When Ba2Rh12Si7 [P-6] is calculated with r²SCAN, the volume per atom is 15.6 Å3/atom.
When Pd5SnSe [P4/mmm, No. 123] is calculated with r²SCAN, the incompressibility is 141 GPa.
We ran r²SCAN on Ti6Pd5Pt [Immm, No. 71] and found that its magnitude of ms(Ti) with SOC is 0.63 Bohr magnetons.
When Mg2SeBr2 [P-3m1, No. 164] is calculated with r²SCAN+rVV10, the minimum Mg–Br interatomic distance is 2.67 Å and the minimum Mg–Se interatomic distance is 2.73 Å.